Calculations on a Bi dopant on a Si site in 3C-SiC [F-43m] (μ<sub>i</sub> = μ<sub>i</sub>(pure element) for every species) with HSE06 (remark: not checked against measurements) yield a formation energy for E<sub>F</sub> in the middle of the band gap of 4.99 eV, a most stable charge state with the Fermi level at midgap of 1 e and a defect formation energy of the +1 charge state for E<sub>F</sub> at the valence band edge of 3.88 eV. With rev-vdW-DF2 with HSE06 band edges, we obtain for a Sb dopant on a W site in WO<sub>3</sub> [P2<sub>1</sub>/c] (μ<sub>i</sub> = μ<sub>i</sub>(pure element) for every species) (remark: not checked against measurements) a formation energy for E<sub>F</sub> in the middle of the band gap of 5.27 eV and a most stable charge state with the Fermi level at midgap of -1 e.